Simulation summary

We ran an optimally tuned hybrid (PBE-based) on rhombohedral Cu2Mg2Se3 (copper magnesium selenide) (R-3m) and found that its tuned share of exact exchange at short range is 37.2 % and its spread of the Wannier function that it's tuned on is 2.25 Å².
When Cu2In2SiS6 (Cc) is calculated with hybrid DFT (HSE06), the volume is 21 Å³ per atom.
When Ca3Tb2Si3O12 (Ia-3d) is calculated with r2SCAN, of the electrons alone, at long wavelengths, the refractive index is 1.793 and the birefringence is 0.000.
When spinel CuRh2Se4 is calculated with phonons alone in r2SCAN, at 300 K, the mean free path of electrons at 300 K in r2SCAN is 1.5 nm.
We ran HISS on tetragonal Ca-Mn-Sn compound CaMnSn (P4/nmm) and found that its calculated band gap by HISS is 0.55 eV and its calculated excess of the least direct gap over the band gap by HISS is 0.00 eV.
When cubic HfTc3B (hafnium technetium boride) (Pm-3m) is calculated with DFT (r2SCAN), the density is 11.09 g/cm³, the cohesive energy is 6.46 eV/atom and the states at Fermi level is 0.698 per eV per atom.
When LaZn2Ga2 (I4/mmm) is calculated with DFT-PBEsol, the phonon-limited resistivity at 300 K along the best direction is 13.77 μΩ cm, the ratio of the highest to the lowest resistivity by direction is 1.75, the phonon-limited resistivity at 77 K by Ziman's formula is 3.08 μΩ cm, the rise of the phonon-limited resistivity with temperature at 300 K is 0.35 % per K, the Drude lifetime of the electrons at 300 K is 10.6 fs and the plasma energy in PBEsol is 5.35 eV.
When tetragonal Pt5HgSi (platinum mercury silicide) (P4/mmm) is calculated with DFT (r2SCAN), the formation energy is -0.3 eV per atom.